crystal & space group & case & theory & remark & result \\
\hline
(100) In2AlAs3 surface & I-4m2 & film thickness 6.4 Å & GGA-PBE & - & mean distance to the nearest neighbour 2.578 Å; distance between the film's outermost nuclei 4.880 Å; shortest distance between two atoms 2.474 Å \\
Bi2Sb2SeTe5 & Pm & 2D slab, 2-layer-thick film & LDA & doubtful & ionization energy 5.0 eV \\
(110) ScTaGa2As2 surface & F222 & film thickness 6.6 Å & revPBE & - & work function 4.1 eV \\
Ga2AlAs2Sb & I-4m2 & - & GGA-PBE & - & shear modulus (Hill average) 35.37 GPa; Young's modulus (Hill average) 88.13 GPa; elastic constant C11 112.6 GPa; elastic constant C12 20.93 GPa; elastic constant C13 40.95 GPa \\
GaAl2N3 & P-3m1 & (11-20) surface, 8.7 Å film & r²SCAN & - & surface energy 2.9 J/m2 \\
HfZrSi2O8 & I-4m2 & - & GGA-PBEsol & - & highest zone-centre vibration of the computed cell 1010 cm⁻¹; energy of mixing from HfSiO4 and ZrSiO4 in the I41/amd structure 0.098 meV/atom \\
R-phase BFO & - & titanium replacing iron, 1 out of 6 & r2SCAN+rVV10 & doubtful: it includes the strain energy of another functional's geometry & substitution energy -4.1 eV \\
NiPd & P4mm & silver replacing palladium (site 2 of 3), dopant: Ag, 16.7% & GGA-PBEsol & doubtful: the average over energy may be far from the value at the Fermi level itself, and can even change the other way & spin polarisation near the Fermi level -55.09 % \\